DFT results

crystal & space group & case & theory & remark & result \\
\hline
NiZnInBi & P3m1 & +1.5% biaxial strain in the (0001) plane, other dimensions held & DFT (LDA) & - & density of states N(E) averaged over approximately EF ± 0.2 eV 0.394 states/eV per atom; average electron speed at the Fermi level 8.042 10⁵ m/s; strain energy 5.153 meV atom⁻¹; mean in-plane normal stress in the tension-positive convention 2.733 GPa \\
monoclinic CuNi₃Sn₂Bi & Cm & - & DFT-PBEsol & - & density of states N(E) averaged over approximately EF ± 0.2 eV 0.511 states/eV per atom \\
cubic PbFe₂SnO₆ & Fm3̄m & - & AM05 & - & density of states N(E) averaged over approximately EF ± 0.2 eV 0.410 states/eV per atom; spin polarisation near the Fermi level -1.67 %; largest single-site spin moment (m_max) 2.711 Bohr magnetons \\
cubic AuAl & Fd3̄m & - & DFT (LDA) & - & density of states N(E) averaged over approximately EF ± 0.2 eV 0.516 states/eV per atom; average electron speed at the Fermi level 8.179 10⁵ m/s \\
AgIn & R-3m & - & DFT-PBEsol & - & density of states N(E) averaged over approximately EF ± 0.2 eV 0.335 states/eV per atom \\
A15 V₃Au & - & - & DFT-PBEsol & - & density of states N(E) averaged over approximately EF ± 0.2 eV 1.765 states/eV per atom \\
orthorhombic Cu₂SnP₂Cl₂ & Fmm2 & - & DFT-PBE & - & density of states N(E) averaged over approximately EF ± 0.2 eV 0.335 states/eV per atom \\
cubic LaCd₃ & Fm3̄m & at 3 GPa & DFT (LDA) & - & density of states N(E) averaged over approximately EF ± 0.2 eV 0.394 states/eV per atom; average electron speed at the Fermi level 7.602 10⁵ m/s \\
Heusler Co₂VSi & - & - & RPBE & - & density of states N(E) averaged over approximately EF ± 0.2 eV 0.797 states/eV per atom; average electron speed at the Fermi level 2.085 10⁵ m/s; spin polarisation near the Fermi level 74.92 %; largest single-site spin moment (m_max) 1.071 Bohr magnetons \\
hexagonal CuGaSeTe & P6̄m2 & - & PBE+D3(BJ) & - & density of states N(E) averaged over approximately EF ± 0.2 eV 0.220 states/eV per atom \\
Cu3SbSe4 & I-42m & +3% biaxial strain in the (001) plane & DFT-PBE & - & density of states N(E) averaged over approximately EF ± 0.2 eV 0.474 states/eV per atom; strain energy 6.787 meV atom⁻¹; mean in-plane normal stress in the tension-positive convention 1.446 GPa \\
famatinite Cu₃SbS₄ & I4̄2m & +2% biaxial strain in the (001) plane & DFT-r2SCAN & - & density of states N(E) averaged over approximately EF ± 0.2 eV 0.166 states/eV per atom; strain energy 3.799 meV atom⁻¹; mean in-plane normal stress in the tension-positive convention 1.575 GPa \\
monoclinic PdPt₃Ge₂Si₂ & Pm & +1.2% biaxial strain in the (001) plane & revPBE & - & density of states N(E) averaged over approximately EF ± 0.2 eV 0.257 states/eV per atom \\
orthorhombic ordered In₀.₅Ga₀.₅Se₀.₂₅Te₀.₇₅ & Pmm2 & at 4.5 GPa & DFT-r2SCAN & - & density of states N(E) averaged over approximately EF ± 0.2 eV 0.366 states/eV per atom \\
Mn2SSe & P-6m2 & at 5 GPa & DFT-PBEsol & doubtful & density of states N(E) averaged over approximately EF ± 0.2 eV 0.272 states/eV per atom \\
B20 NiSi & P213 & -0.8% biaxial strain in the (001) plane & DFT (LDA) & - & density of states N(E) averaged over approximately EF ± 0.2 eV 0.317 states/eV per atom; strain energy 0.731 meV atom⁻¹; mean in-plane normal stress in the tension-positive convention -1.154 GPa \\